Computed values

BCl3 adsorbed on hydroxylated monoclinic HfO2(001), with 7.6 bridging OH per nm², coverage 0.95 per nm², intact | ωB97M-V//r²SCAN+rVV10 (remark: not checked against measurements) | E_ads (negative for stable adsorption) -2.11 eV
Ru(cymene)(chd) adsorbed on Ru(10-11), chd: 1,3-cyclohexadiene, cymene: p-cymene | r²SCAN+rVV10//rev-vdW-DF2 (remark: the same calculation in rev-vdW-DF2 missed its lab check) | adsorption energy (negative values indicate binding) -2.50 eV | energy of formation from Ru(s), CH₄(g) and H₂(g) 15.37 eV
TiCl₄ adsorbed on GaN(101̄0) carrying a single OH on every top-layer Ga and a single H on every top-layer N, undissociated, 1.01 molecules/nm² | rev-vdW-DF2//r²SCAN+rVV10 (remark: not checked against measurements) | E_ads (negative for stable adsorption) -1.44 eV
SiH2(NHtBu)2 adsorbed on a free monolayer of MoS2, coverage 0.72 per nm², intact | r²SCAN+rVV10 (remark: not checked against measurements) | E_ads (negative for stable adsorption) -0.65 eV
atomic Cl surface species on the Si-terminated (101̄2) face of TaSi₂ | rev-vdW-DF2 (remark: this method missed its lab check) | adsorption energy (negative values indicate binding) -3.62 eV | formation energy relative to HCl(g) and H₂(g) -1.35 eV
H2O adsorbed on bare TaC(100), coverage 0.78 per nm², intact | rev-vdW-DF2 (remark: the same calculation in r2SCAN+rVV10 missed its lab check) | E_ads (negative for stable adsorption) -0.73 eV
PH3 adsorbed on Mo(110), with half a layer of O in threefold hollows (2×1), coverage 0.89 per nm², intact | rev-vdW-DF2 (remark: not checked against measurements) | E_ads (negative for stable adsorption) -1.07 eV
MoF₆ on hydroxyl-covered rutile SnO₂ (110) with μ1-OH and bridging OH densities of 4.7 and 4.7 nm⁻², respectively, undissociated, 0.78 molecules/nm² | RPBE-D3//r²SCAN+rVV10 (remark: not checked against measurements; depends on the slab's thickness) | E_ads (negative for stable adsorption) 0.09 eV
CHF3 adsorbed on Si(100)-(2×1), with one H on each dimer atom, coverage 0.85 per nm², intact | HSE06-D3//r²SCAN+rVV10 (remark: not checked against measurements) | E_ads (negative for stable adsorption) -0.16 eV
H₂O/β-Mo₂N(001) (clean surface), undissociated, 0.69 molecules/nm² | vdW-DF2 (remark: the same calculation in r2SCAN+rVV10 missed its lab check; the surface is metastable, as it has a lower form) | E_ads (negative for stable adsorption) -0.67 eV
B₂H₆ on the clean bixbyite In₂O₃(111) surface, undissociated, 0.56 molecules/nm² | r²SCAN+rVV10 (remark: not checked against measurements; at best metastable, as a reacted form is lower in r2SCAN+rVV10) | E_ads (negative for stable adsorption) -0.61 eV
SiCl2 adsorbed on bare NiSi(010), in the setting Pnma, whose b is the shortest axis, coverage 0.89 per nm², intact | r²SCAN+rVV10 (remark: not checked against measurements; the thin slab distorts; the surface is metastable, as it has a lower form; at best metastable, as a reacted form is lower in r2SCAN+rVV10) | E_ads (negative for stable adsorption) -3.25 eV